Simulation summary

- HfO$_{2}$–TiO$_{2}$ glass (92 mol% HfO$_{2}$, 8 mol% TiO$_{2}$): r2SCAN (remark: a learned potential made the glass) static dielectric constant 19.7
- (Sc$_{2}$O$_{3}$)$_{0.281}$(Ta$_{2}$O$_{5}$)$_{0.281}$(HfO$_{2}$)$_{0.359}$(ZrO$_{2}$)$_{0.078}$ glass: r2SCAN+rVV10 (remark: a learned potential made the glass) density 6.955 g/cm³, Young's modulus 127 GPa, mean coordination of the cations 6.04, mean bond length 2.063 Å, formation energy -3.48 eV/atom
- As$_{17}$Sb$_{20}$Se$_{63}$ glass (at.%): r2SCAN (remark: a learned potential made the glass) static dielectric constant 18.0
- Sb$_{50}$S$_{50}$ glass: r2SCAN with HSE06's shift (remark: a learned potential made the glass; this method failed a lab check: Tauc gap, between like materials) calculated Tauc gap 1.14 eV
- non-crystalline Co$_{57}$Ni$_{27}$Y$_{16}$ (at.%): r2SCAN (remark: a learned potential made the glass) density 7.754 g/cm³, mean bond length 2.661 Å, formation energy -0.0134 eV/atom
- Si$_{68}$H$_{20}$N$_{12}$ glass (ρ = 2.154 g/cm³): r2SCAN with HSE06's shift (remark: a learned potential made the glass; this method failed a lab check: refractive index) refractive index at 633 nm 3.421
- amorphous Si71Al29 oxynitride with 61% N: r2SCAN (remark: a learned potential made the glass) static dielectric constant 7.90
- C$_{33}$H$_{27}$Si$_{27}$N$_{13}$ glass (ρ = 2.168 g/cm³): r2SCAN with HSE06's shift (remark: a learned potential made the glass; this method failed a lab check: refractive index) refractive index at 633 nm 2.209
- amorphous Ge11Se66Te23: r2SCAN+rVV10 (remark: a learned potential made the glass) density 4.634 g/cm³, Young's modulus 15.1 GPa, mean coordination 2.27, mean bond length 2.470 Å, formation energy -0.00297 eV/atom
- amorphous Si90Mg10 oxide: a learned potential density 2.243 g/cm³, number density 67.41 atoms/nm³, mean coordination of the cations 4.033
- amorphous As27Ge18Sb5Te50: r2SCAN with HSE06's shift (remark: a learned potential made the glass) refractive index at 1550 nm 4.380
- SnO$_{2}$–Ga$_{2}$O$_{3}$–SiO$_{2}$ glass (81.9 mol% SnO$_{2}$, 6.4 mol% Ga$_{2}$O$_{3}$, 11.7 mol% SiO$_{2}$): r2SCAN+rVV10 (remark: a learned potential made the glass) density 6.002 g/cm³, Young's modulus 117 GPa, mean coordination of the cations 5.53, mean bond length 2.013 Å, formation energy -1.89 eV/atom
- Ge$_{42}$As$_{13}$Se$_{45}$ glass (at.%): r2SCAN with HSE06's shift (remark: a learned potential made the glass) refractive index at 1550 nm 3.516
- (Al$_{2}$O$_{3}$)$_{0.29}$(La$_{2}$O$_{3}$)$_{0.237}$(HfO$_{2}$)$_{0.366}$(ZrO$_{2}$)$_{0.107}$ glass: r2SCAN+rVV10 (remark: a learned potential made the glass) density 6.131 g/cm³, Young's modulus 120 GPa, mean coordination of the cations 5.94, mean bond length 2.178 Å, formation energy -3.57 eV/atom
- TiO$_{2}$–Ta$_{2}$O$_{5}$–GeO$_{2}$ glass (90.6 mol% TiO$_{2}$, 4.2 mol% Ta$_{2}$O$_{5}$, 5.2 mol% GeO$_{2}$): r2SCAN+rVV10 (remark: a learned potential made the glass) density 4.419 g/cm³, Young's modulus 119 GPa, mean coordination of the cations 5.69, mean bond length 1.941 Å, formation energy -3.19 eV/atom
- (In$_{2}$O$_{3}$)$_{0.328}$(Al$_{2}$O$_{3}$)$_{0.311}$(SnO$_{2}$)$_{0.361}$ glass: r2SCAN (remark: a learned potential made the glass) static dielectric constant 12.9